Calculated properties

clean tungsten (110) surface, MoO2Br2 adsorbed on a full inhibitor layer of butanethiol (bound by BuSH → C4H9S* + ½ H2; 6.1 per nm²), lateral cell area: 1.48 nm² by r2SCAN+rVV10 (remark: not checked against measurements; the adsorbed precursor is ionized, so this holds only at about one per cell) → molecular E_ads, negative for exothermic adsorption -0.79 eV